## C8H16N2O4 (P21)
r2SCAN+rVV10 results
calculated direct band gap: 5.16 eV

## K2Cu2MnCl6 (C2/m)
HSE06 hybrid DFT results
calculated direct band gap: 3.63 eV

## CaV2O4 (P21/m)
HSE06 hybrid DFT results
calculated direct band gap: 2.75 eV
experiment: CaV2O4 (calcium ferrite type, Pnma): optical gap = 0.07 eV (polycrystal, onset of interband conductivity, optical conductivity)

## AcHfIrO6 (P312)
HSE06 hybrid DFT results
calculated direct band gap: 1.67 eV

## Ba2RuO3 (Immm)
HSE06 hybrid DFT results
calculated direct band gap: 1.25 eV

## Na2LiNpBr6 (R3)
HSE06 hybrid DFT results
calculated direct band gap: 3.76 eV

## Rb2KSnF8 (P2/m)
HSE06 hybrid DFT results
calculated direct band gap: 4.14 eV
calculated Eg (with SOC): 4.10 eV

## BaYF6 (P-1)
r2SCAN meta-GGA results
calculated direct band gap: 1.20 eV